Simulation summary

CaIrZn (C2/m, no. 12), Ir-193 Mossbauer data
functional: r2SCAN meta-GGA
chemical isomer shift of Ir relative to iridium metal: 1.73 mm/s

CaIrGa3Al (Pmma, no. 51), Ir-193 Mossbauer data
functional: r2SCAN meta-GGA
chemical isomer shift of Ir relative to iridium metal: 0.34 mm/s

La2IrZnC (P4/mmm, no. 123), Ir-193 Mossbauer data
functional: r2SCAN meta-GGA
chemical isomer shift of Ir relative to iridium metal: 1.56 mm/s

InIr4Te8 (F-43m), 193Ir Mössbauer spectrum
functional: r2SCAN+rVV10
chemical isomer shift of Ir relative to iridium metal: -0.47 mm/s

Y4IrTe (Pnma, no. 62), Ir-193 Mossbauer data
functional: r2SCAN meta-GGA
chemical isomer shift of Ir relative to iridium metal: 2.34 mm/s

Ca3IrZn2 (Pnma, no. 62), Ir-193 Mossbauer data
functional: r2SCAN meta-GGA
chemical isomer shift of Ir relative to iridium metal: 1.63 mm/s

Sc2IrO6 (P4_2/mnm, no. 136), Ir-193 Mossbauer data
functional: r2SCAN meta-GGA
chemical isomer shift of Ir relative to iridium metal: 0.81 mm/s

Sc2MgIr4Al (P4/mmm), 193Ir Mössbauer spectrum
functional: r2SCAN meta-GGA
chemical isomer shift of Ir relative to iridium metal: 0.20 mm/s

Ca2IrN2 (I4/mmm), 193Ir Mössbauer spectrum
functional: r2SCAN meta-GGA
chemical isomer shift of Ir relative to iridium metal: 2.77 mm/s

Ti2IrAu2 (Cmmm, no. 65), Ir-193 Mossbauer data
functional: r2SCAN meta-GGA
chemical isomer shift of Ir relative to iridium metal: 1.37 mm/s

Sr6IrZn (C2/m, no. 12), Ir-193 Mossbauer data
functional: r2SCAN+rVV10
chemical isomer shift of Ir relative to iridium metal: 2.99 mm/s

Sc3Ir2Cu (P4/mmm, no. 123), Ir-193 Mossbauer data
functional: r2SCAN meta-GGA
chemical isomer shift of Ir relative to iridium metal: 1.33 mm/s